Calculated properties

A surface Si atom (bonded to Si and 2 Ge, and to F of the adsorbate; 3.3 Å below the adsorbate-free surface's top heavy atom) beside reacted NF3 (split into FN (on Ge and Si), F (on Si) and F (on Ge)) on Si$_{0.5}$Ge$_{0.5}$(100)-(2×1) slab whose dimer atoms each carry one Cl (at a coverage of 0.82/nm²) was studied in PBEsol ΔSCF on r²SCAN+rVV10 geometries (remark: one random arrangement of the alloy; other products may be lower), where its Si 2p3/2 core ionization energy (relative to the vacuum level of the surface with no adsorbate, calibrated using one experimental peak) equals 106.23 eV and its binding energy offset of the silicon 2p3/2 photoemission peak from the substrate's own peak equals 0.87 eV.
A surface Si atom (bonded to 3 Si, and to Cl of the adsorbate; 1.3 Å below the adsorbate-free surface's top heavy atom) beside reacted AlMe2Cl (split into CH3AlCl (on Si) and CH3 (on Si)) on bare Si(111), with adatoms and rest atoms (2×2) (coverage 0.65 per nm²) was studied in HSE06 ΔSCF on r²SCAN+rVV10 geometries (remark: its lab check passed, but had no case like this; the real surface's full reconstruction is left out; other products may be lower), where its Si 2p3/2 core ionization energy (relative to the vacuum level of the surface with no adsorbate, calibrated using one experimental peak) equals 105.21 eV and its binding energy offset of the silicon 2p3/2 photoemission peak from the substrate's own peak equals 1.11 eV.
Within PBEsol ΔSCF on r²SCAN+rVV10 geometries, a surface Si atom (bonded to 4 N, and to N of the adsorbate; 1.5 Å below the adsorbate-free surface's top heavy atom) beside intact adsorbed NH3 on a-Si$_{3}$N$_{4}$ carrying 4.3 F and 4.3 NH per square nanometre (at a coverage of 0.86/nm²) (remark: its lab check passed, but had no case like this; one small patch, and a learned potential made the glass; the surface is metastable, as it has a lower form) is found to have a Si 2p3/2 core ionization energy (relative to the vacuum level of the surface with no adsorbate, calibrated using one experimental peak) of 107.01 eV and a binding energy offset of the silicon 2p3/2 photoemission peak from the substrate's own peak of 0.15 eV.
Within PBEsol ΔSCF on r²SCAN+rVV10 geometries, a surface Si atom (bonded to 4 Ni and Si, and to O of the adsorbate; level with the adsorbate-free surface's top heavy atom) beside intact adsorbed Cr(CO)6 on bare (010) surface of NiSi (space group Pnma, b < a and b < c) (at a coverage of 0.89/nm²) (remark: its lab check passed, but had no case like this; the thin slab distorts; the surface is metastable, as it has a lower form; at best metastable, as a reacted form is lower) is found to have a Si 2p3/2 core-level binding energy relative to E$_{F}$ (calibrated against one experimental peak) of 99.92 eV and a binding energy offset of the silicon 2p3/2 photoemission peak from the substrate's own peak of 0.16 eV.
Within r²SCAN ΔSCF on r²SCAN+rVV10 geometries, a Si atom (bonded to 3 H and Si; 1.5 Å above the adsorbate-free surface's top heavy atom) of intact adsorbed Si2H6 on fluorinated m-HfO$_{2}$($\bar{1}$11) at a coverage of 18.3 F atoms nm⁻² (at a coverage of 0.76/nm²) (remark: its lab check passed, but had no case like this; the surface is metastable, as it has a lower form) is found to have a Si 2p3/2 core ionization energy (relative to the vacuum level of the surface with no adsorbate, calibrated using one experimental peak) of 106.63 eV.